Calculated properties

r2SCAN meta-GGA gives the cerium magnesium osmium boride CeMgOs2B8 (Amm2) a density of 8.68 g/cm³, an energy above competing phases of 52 meV/atom, a cohesive energy of 6.33 eV/atom and a states at Fermi level of 0.17 per eV per atom.

r2SCAN+rVV10 predicts that the potassium radium tin arsenide K4Ra2SnAs4 (P63) has a density of 4.34 g/cm³ and a cohesive energy of 2.88 eV/atom.

r2SCAN meta-GGA predicts that Hg2GeSe4 (I-4) has a density of 6.89 g/cm³, an energy above competing phases of -9 meV/atom and a cohesive energy of 2.43 eV/atom. When it is measured, the density is 7.2 g/cm³ (tetragonal, low-temperature modification, calculated from X-ray cell).

DFT (PBE) gives the molybdenum fluoride MoF3 (R-3c) a density of 3.98 g/cm³, an energy above competing phases of 12 meV/atom and a cohesive energy of 4.67 eV/atom. In the lab, MoF3 (R-3c) shows a density of 4.64 g/cm³ (VF3 type, rhombohedral, powder, directly observed density, not X-ray).